formula & case & theory & remark & stable charge with the Fermi level at the VBM of monoclinic HfO2 [e] & stable charge with the Fermi level at the CBM of monoclinic HfO2 [e] \\
\hline
interstitial H near the interface of monoclinic HfO2(001) on amorphous SiO2 & 1.5 Å into the amorphous SiO2 from interface 1, bonded to 1 O at charge +1, bonded to 1 Si at charge -1 & TASK & one site in one model; shallow levels aren't counted & 1 & -1 \\